At the DFT (r2SCAN) level, the (1 0 0) surface of monoclinic LaOSe [P2_1/c, #14] shows an E_vac − E_VBM of 4.75 eV. At the DFT (r2SCAN) level, the (10-10) surface of wurtzite AlP shows an E_vac − E_VBM of 5.90 eV. According to DFT (r2SCAN), the (0001) surface of Mg3N2 [P-3m1] has an E_vac − E_VBM of 3.26 eV. At the DFT (r2SCAN) level, the (1 0 2) surface of tetragonal MgBeSe2 [I-42d, #122] shows an E_vac − E_VBM of 6.33 eV. According to DFT (r2SCAN), the (21-34) surface of rhombohedral ordered In1.5Al0.5O3 [R-3, #148] has an E_vac − E_VBM of 5.56 eV. At the DFT (r2SCAN) level, the (0001) surface of trigonal BiRh3S6 [P-31c, #163] shows an E_vac − E_VBM of 4.25 eV. According to DFT (r2SCAN), the (0 0 1) surface of orthorhombic MgH2 [Cmce, #64] has an E_vac − E_VBM of 6.85 eV. At the DFT (r2SCAN) level, the (1 1 0) surface of tetragonal Ga2Ti2O7 [I4/m, #87] shows an E_vac − E_VBM of 6.99 eV.